Computed values

Calculations on Nd3Eu3B5O15 in P63mc with a learned potential, Reuss's bound at 300 K, on a structure that the potential relaxed and DFT didn't yield a Reuss bulk modulus at 300 K from a machine-learning interatomic potential of 96 GPa.
With PET-OMat, Reuss's bound at 300 K (on a structure that the potential relaxed and DFT didn't), we obtain for LaPO4 in Cmcm a Reuss bulk modulus at 300 K from a machine-learning interatomic potential of 90 GPa. Experimentally, LaPO4 (monazite, P21/c) has a bulk modulus of 99 GPa.
Calculations on TbNi2Ge2 in P4/nmm with a learned potential, Reuss's bound at 300 K, on a structure that the potential relaxed and DFT didn't yield a Reuss bulk modulus at 300 K from a machine-learning interatomic potential of 126.6 GPa.
With a learned potential, Reuss's bound at 300 K, on a structure that the potential relaxed and DFT didn't, we obtain for MgRh5Hg2B2 in P4/mbm a Reuss bulk modulus at 300 K from a machine-learning interatomic potential of 162 GPa.
With PET-OMat, Reuss's bound at 300 K (on a structure that the potential relaxed and DFT didn't), we obtain for Ca2PdCu2Zn4 in C2/m a Reuss bulk modulus at 300 K from a machine-learning interatomic potential of 60 GPa.
With PET-OMat, Reuss's bound at 300 K (on a structure that the potential relaxed and DFT didn't), we obtain for Yb2NiAg2Zn4 in Cm a Reuss bulk modulus at 300 K from a machine-learning interatomic potential of 82 GPa.
With PET-OMAD, Reuss's bound at 300 K, on a structure that the potential relaxed and DFT didn't, we obtain for MgPd3H in Pm-3m a Reuss bulk modulus at 300 K from a machine-learning interatomic potential of 133 GPa.
With a learned potential, Reuss's bound at 300 K, on a structure that the potential relaxed and DFT didn't, we obtain for m-LiMnO2 a Reuss bulk modulus at 300 K from a machine-learning interatomic potential of 91.2 GPa.
With PET-MAD, Reuss's bound at 300 K (on a structure that the potential relaxed and DFT didn't), we obtain for ThTiO4 in I41/amd a Reuss bulk modulus at 300 K from a machine-learning interatomic potential of 145 GPa.
Calculations on LaTc2Si2 in I4/mmm with a learned potential, Reuss's bound at 300 K, on a structure that the potential relaxed and DFT didn't yield a Reuss bulk modulus at 300 K from a machine-learning interatomic potential of 133.4 GPa.
With a learned potential, Reuss's bound at 300 K, on a structure that the potential relaxed and DFT didn't, we obtain for CaCN2 in Pnnm a Reuss bulk modulus at 300 K from a machine-learning interatomic potential of 68.1 GPa.
With a learned potential, Reuss's bound at 300 K, on a structure that the potential relaxed and DFT didn't, we obtain for Tm2AgGe2 in P4/mbm a Reuss bulk modulus at 300 K from a machine-learning interatomic potential of 84.2 GPa.
Calculations on NaCdBi in F-43m with PET-OMAD, Reuss's bound at 300 K (on a structure that the potential relaxed and DFT didn't) yield a Reuss bulk modulus at 300 K from a machine-learning interatomic potential of 31 GPa.
Calculations on Co3Ge7 in Im-3m with a learned potential, Reuss's bound at 300 K, on a structure that the potential relaxed and DFT didn't yield a Reuss bulk modulus at 300 K from a machine-learning interatomic potential of 122.1 GPa.
Calculations on MoMn2B in Cmcm with a learned potential, Reuss's bound at 300 K, on a structure that the potential relaxed and DFT didn't yield a Reuss bulk modulus at 300 K from a machine-learning interatomic potential of 230.1 GPa.
Calculations on Nb6SnSb in Pm-3 with PET-OMAD, Reuss's bound at 300 K (on a structure that the potential relaxed and DFT didn't) yield a Reuss bulk modulus at 300 K from a machine-learning interatomic potential of 155 GPa.
With PET-OMat, Reuss's bound at 300 K, on a structure that the potential relaxed and DFT didn't, we obtain for Tb2W2C3 in C2/m a Reuss bulk modulus at 300 K from a machine-learning interatomic potential of 161.6 GPa.
Calculations on K3BaBiTe in P-6m2 with a learned potential, Reuss's bound at 300 K, on a structure that the potential relaxed and DFT didn't yield a Reuss bulk modulus at 300 K from a machine-learning interatomic potential of 13 GPa.
Calculations on PrBr3 in P6_3/m with PET-OMat, Reuss's bound at 300 K (on a structure that the potential relaxed and DFT didn't) yield a Reuss bulk modulus at 300 K from a machine-learning interatomic potential of 19 GPa.
Calculations on MgZnMo3N5 in P3m1 with a learned potential, Reuss's bound at 300 K, on a structure that the potential relaxed and DFT didn't yield a Reuss bulk modulus at 300 K from a machine-learning interatomic potential of 275 GPa.
Calculations on LiTi3N4 in Cmmm with PET-OMAD, Reuss's bound at 300 K (on a structure that the potential relaxed and DFT didn't) yield a Reuss bulk modulus at 300 K from a machine-learning interatomic potential of 228 GPa.
Calculations on Nb5B3C in Cmcm with a learned potential, Reuss's bound at 300 K, on a structure that the potential relaxed and DFT didn't yield a Reuss bulk modulus at 300 K from a machine-learning interatomic potential of 254.1 GPa.
With a learned potential, Reuss's bound at 300 K, on a structure that the potential relaxed and DFT didn't, we obtain for Ca3Zn6Ga5 in Immm a Reuss bulk modulus at 300 K from a machine-learning interatomic potential of 53.4 GPa.
With a learned potential, Reuss's bound at 300 K, on a structure that the potential relaxed and DFT didn't, we obtain for Ho2Yb7O10 in Cmcm a Reuss bulk modulus at 300 K from a machine-learning interatomic potential of 108.4 GPa.